Calculated properties

We ran Meep, on r²SCAN+rVV10 with the gap of HSE06 on BeCd3S4 (No. 121) and found that its flat-lens zone efficiency η under 633 nm illumination is 51.3 %.
We ran Meep, on r²SCAN with the gap of HSE06 on Mo5O8Sr (No. 14) and found that its flat-lens zone efficiency η under 633 nm illumination is 10 %.
When 10H-zinc sulfide is calculated with Meep, on r²SCAN with the gap of HSE06, the flat-lens zone efficiency η under 633 nm illumination is 48.4 %.
When ilmenite CdTiO3 (R-3) is calculated with Meep, on r²SCAN with the gap of HSE06, the flat-lens zone efficiency η under 633 nm illumination is 40 %.
We ran Meep, on r²SCAN with the gap of HSE06 on N2SrTi (No. 129) and found that its flat-lens zone efficiency η under 633 nm illumination is 51 %.
We ran Meep, on r²SCAN with the gap of HSE06 on MgZn2Se3 (Cc) and found that its flat-lens zone efficiency η under 633 nm illumination is 53.6 %.